DFT results

## rock salt Ga0.75Sc0.25N with Y on 16.7% of the cation sites, stress-free, one quasi-random Ga28Sc12Y8N48 cell
HSE06 on r2SCAN+rVV10 geometries results
remark: the same calculation in r2SCAN+rVV10 missed its lab check
energy relative to the wurtzite-type (B4) structure: 339.3 meV per formula unit

## nitrogen substituting for oxygen in amorphous indium zinc oxide with In:Zn = 1:3, O site originally coordinated by four Zn atoms at 1.92, 1.96, 1.99 and 2.02 Å
r2SCAN meta-GGA results
remark: a learned potential made the glass; not checked against measurements, and a related check on crystals missed; a single hole may be bound too weakly; one site in one model; in a larger cell the conduction band may take its electrons
effective Hubbard correlation energy U of the defect: 0.15 eV

## trigonal YOF, phosphorus substitutional on fluorine
DD-RSH-CAM results
remark: the host's gap may be too wide
ε(4+/2+) − E_v: 4.61 eV
E_c − ε(4+/2+): 3.92 eV
ε(2+/0) − E_v: 4.83 eV
E_c − ε(2+/0): 3.70 eV

## B1 MgO, barium substitutional on magnesium, charge state q = 0
r2SCAN meta-GGA results
shortest Ba–O distance around Ba (×6): 2.37 Å
k_stretch(Ba–O) for the 6 nearest O atoms: 8.3 eV/Å²